HSE06-D3(BJ)//r²SCAN+rVV10 run on otherwise Cl-passivated Si(001)-2×1 surface, reaction Si2H6(g) → SiH3* + SiH3* (dissociative adsorption) at the two atoms of one dimer (bare Si and bare Si), A = 2.36 nm² per surface cell (remark: r2SCAN+rVV10 missed its lab check on barriers) finished: barrier height referenced to the adsorbed state = 0.40 eV, energy of the transition state above the separated reactants = -0.44 eV, reverse activation energy = 2.44 eV, overall activation energy, largest rise from any state to a later one = 0.40 eV
HSE06-D3(BJ)//r²SCAN+rVV10 with a CCSD(T) cluster correction run on Ge(111) with a monolayer of Cl (one on each outermost Ge atom), etch step (*Ge)3GeCl + H2O(g) + H2O(g) → (*Ge)3Ge(OH) + HCl(g) + H2O(g) (H2O replacing Cl, with a second H2O as the proton's relay), simulation cell of 1.25 nm² (remark: r2SCAN+rVV10 missed its lab check on barriers; a lower path may exist) finished: E_act (adsorbed reactants → TS) = 0.96 eV, ΔETS vs. isolated reactants = 0.56 eV, reverse activation barrier with respect to the adsorbed final state = 0.57 eV, overall energy barrier (largest increase from any state to a subsequent one, including desorption) = 0.96 eV
HSE06-D3(BJ)//r²SCAN+rVV10 run on SiO₂(101) (α-cristobalite) with a surface hydroxyl density of 4.9 nm⁻² in the form of single silanols, etch step (*O)SiF3 + HF(g) → *OH + SiF4(g) (HF breaking the last Si-O back bond, with a neighbouring group of the surface as the proton's relay; once the site has reacted with 2 HF), surface area of 1.63 nm² per cell (remark: r2SCAN+rVV10 missed its lab check on barriers) finished: E(TS) − E(adsorbed state) = 1.78 eV, ΔETS (relative to the separated reactants) = 1.12 eV, reverse barrier height referenced to the adsorbed products = 1.53 eV
RPBE//r²SCAN+rVV10 run on clean (101̄0) face of AlN, reaction Si (adatom) + Al (top layer) → Si (top layer) + Al (adatom) (an adatom's exchange into the top layer), A = 1.23 nm² per surface cell (remark: not checked against measurements) finished: activation energy Ea = 1.58 eV, reverse activation energy = 1.43 eV
HSE06-D3(BJ)//r²SCAN+rVV10 run on F-terminated m-ZrO₂(1̄11) (18.0 F nm⁻²), ligand transfer F* + GeCl4 → Cl* + GeFCl3, which hands Cl to a top Zr atom (originally bonded to 5 F and 3 O), surface area of 1.33 nm² per cell (remark: r2SCAN+rVV10 missed its lab check on barriers; a higher saddle may lie on the way; the starting site has a lower form; the surface is metastable, as it has a lower form) finished: E(TS) − E(adsorbed state) = 0.91 eV, ΔETS (relative to the separated reactants) = 0.30 eV, reverse barrier height referenced to the adsorbed products = 0.11 eV, overall barrier including desorption (largest rise from any state to a later one) = 1.06 eV
ωB97M-V//r²SCAN+rVV10 run on amorphous HfO2 with 6.7 OH per nm², reaction [C2H5O]* + Hf(OtBu)4 → OtBu* + [C2H5O]Hf(OtBu)3 (Hf(OtBu)4 = tetrakis(tert-butoxo)hafnium) at a full inhibitor layer of ethanol (bound by EtOH + OH* → C2H5O* + H2O; 5.9 per nm²), 1.19 nm² cell (remark: not checked against measurements; crowded by its periodic images; from a constrained structure, not a true saddle; one patch of a glass that a learned potential made; the constraint may raise the top) finished: surface reaction barrier starting from the adsorbed state = 2.76 eV
r²SCAN+rVV10 run on (100)-oriented Si₀.₅Ge₀.₅ with every surface dimer passivated as Si–OH and Ge–H, on alternate sides of the dimer row, etch step (*Ge)(*GeH)(*Si)Si(OH) + HBr(g) → (*Ge)(*GeH)(*Si)SiBr + H2O(g) (HBr replacing OH), attack on the 1.66 Å bond of Si, initial distances to O, Si, Ge and Ge of 1.66, 2.36, 2.40 and 2.47 Å respectively, 1.22 nm² slab cell (remark: this method missed its lab check on barriers; one random arrangement of the alloy) finished: E_act (adsorbed reactants → TS) = 0.65 eV, ΔETS vs. isolated reactants = 0.19 eV, reverse activation barrier with respect to the adsorbed final state = 0.90 eV
rev-vdW-DF2//r²SCAN+rVV10 run on a-Si₃N₄ (NH₂ areal density = 4.3 nm⁻², NH areal density = 4.3 nm⁻²), etch step (*N)3SiF + HF(g) + NH3(g) → (*N)2SiF2 + *NH + NH3(g) (HF breaking the Si-N back bond, with NH3 as the proton's relay), Si site with initial bond lengths Si-F 1.60 Å and Si-N 1.73, 1.76, 1.78 Å, breaking the 1.73 Å bond, 1.16 nm² cell (remark: r2SCAN+rVV10 missed its lab check on barriers; a higher saddle may lie on the way; its edge-sharing tetrahedra may be unusually reactive; one patch of a glass that a learned potential made; one site of one small amorphous model; other bonds change too; the surface is metastable, as it has a lower form) finished: E_act (adsorbed reactants → TS) = 1.26 eV, ΔETS vs. isolated reactants = -0.24 eV, reverse activation barrier measured from an intermediate state = 0.62 eV, overall energy barrier (largest increase from any state to a subsequent one, including desorption) = 1.31 eV
r²SCAN+rVV10 run on OH-covered Cu₂O(100) (5.6 bridging OH per nm²), a model for native Cu oxide, reaction Hf(OiPr)4 → Hf(OiPr)3* + OiPr* (with further changes of bonds; Hf(OiPr)4 = tetraisopropoxohafnium), A = 1.43 nm² per cell (remark: this method missed its lab check on barriers; a lower path may exist; crowded by its periodic images; includes a rearrangement of the surface) finished: surface reaction barrier starting from the adsorbed state = 1.08 eV
RPBE//r²SCAN+rVV10 run on clean Cu(111) surface, reaction Hf(MeCp)2Me(OMe) → Hf(MeCp)2(OMe)* + Me* (Hf(MeCp)2Me(OMe) = methoxo(methyl)bis(methylcyclopentadienyl)hafnium), A = 1.48 nm² per cell (remark: r2SCAN+rVV10 missed its lab check on barriers; from a constrained structure, not a true saddle) finished: surface reaction barrier starting from the adsorbed state = 0.65 eV, saddle-point energy relative to the isolated reactants = 1.24 eV
r²SCAN+rVV10 run on bare Mo(110), reaction nPrCOOH → C4H7O2* + H* (by C-H scission; nPrCOOH = butanoic acid), 1.12 nm² cell (remark: this method missed its lab check on barriers) finished: surface reaction barrier starting from the adsorbed state = 0.53 eV, saddle-point energy relative to the isolated reactants = -1.53 eV
HSE06-D3(BJ)//r²SCAN+rVV10 run on AlN(0001) with adsorbed H, reaction Al(CH3)3(g) + H* → Al(CH3)2* + CH4(g) (exchange with a surface group; the molecule's C atom bonds to the surface group's H atom, and the rest of the molecule stays on the surface) at a surface Al atom, H-covered to 0.75 monolayer, 1.00 nm² periodic surface cell (remark: not checked against measurements; other bonds change too) finished: activation energy relative to the initial point of the path = 1.95 eV, energy of the transition state above the separated reactants = -0.26 eV, Eb,rev referenced to the adsorbed products = 2.01 eV